DFT results

Calculations on Mg4MnSe2Te3 [Imm2] (on the lattice of Cd4MnSe2Te3) with r²SCAN+rVV10 yield a net moment of 0.50 μB/atom.

With PBEsol, we obtain for CuGeF6 [P-1] a net moment of 0.12 μB/atom.

Calculations on OsAgO4 [I-4] with r2SCAN (remark: doubtful: it relaxed to a cell whose proportions differ from the given one's by over 8%) yield a net moment of 0.16 μB/atom.

Calculations on Ni7Al [I4/mmm] with PBEsol yield a net moment of 0.32 μB/atom.

Calculations on Zr6Ga2FeN3 [C2/m] with HSEsol yield a net moment of 0.15 μB/atom.

Calculations on MnVSe4 [P2/m] with r²SCAN+rVV10 yield a net moment of 0.70 μB/atom.

With r²SCAN+SOC, we obtain for NbFePt2 [P4/mmm] a net moment of 0.38 μB/atom.

Calculations on VCu2Al [Fm-3m] with PBEsol yield a net moment of 0.33 μB/atom.

With rVV10, we obtain for YTiBr6 [R3] a net moment of 0.12 μB/atom.

With SCAN, we obtain for Cu2SnSiO6 [Pmm2] (sheared by +1.5% between the [100] and [010] axes) (remark: not the ground state) a net moment of 0.20 μB/atom.

With AM05, we obtain for VCrO2 [R-3m] (on the lattice of VMoO2) a net moment of 0.77 μB/atom.

Calculations on Rh6CuNiAl4 [I4/mmm] ((100) in-plane biaxial strain of -2.25%, no out-of-plane cell relaxation) with r2SCAN yield a net moment of 0.16 μB/atom.